Calculated properties

ordered K2.5Li0.5Sb0.5As0.5 [R3m] / PBEsol / mean electron effective mass: 0.13 electron masses
KNCO [R3m] / LDA / mean electron effective mass: 0.65 electron masses
W3Se2Te4 [P3m1], +1.6% [1-100] uniaxial strain, lateral dimensions fixed / rev-vdW-DF2 / mean electron effective mass: 0.45 electron masses
ScAgSe2 [P-3m1] / mBJ / mean electron effective mass: 0.67 electron masses